DFT results

bare C54-TiSi2(001), surface Ti atom (bonded to 6 Si, and to O and N of the adsorbate; 0.1 Å above the adsorbate-free surface's top heavy atom) beside intact adsorbed NO, coverage 0.64 per nm² by r2SCAN ΔSCF on r2SCAN+rVV10 geometries (remark: its lab check passed, but had no case like this; the thin slab distorts; the surface is metastable, as it has a lower form; its calibration, in a metal, may not carry over; at best metastable, as a reacted form is lower) -> Ti 2p3/2 BE (vs. E_F, one-point calibration to experiment) 454.20 eV
pristine TiN (100) facet, surface Ti atom (bonded to 5 N, and to F of the adsorbate; 0.1 Å above the adsorbate-free surface's top heavy atom) beside reacted hexafluoroacetylacetone (enol) (split into C5H2F5O2 (on Ti) and F (on Ti)), coverage 0.86 × 10¹⁴ cm⁻² by PBEsol ΔSCF on r2SCAN+rVV10 geometries (remark: its lab check passed, but had no case like this; its calibration, in a metal, may not carry over; other products may be lower) -> Ti 2p3/2 BE (vs. E_F, one-point calibration to experiment) 455.53 eV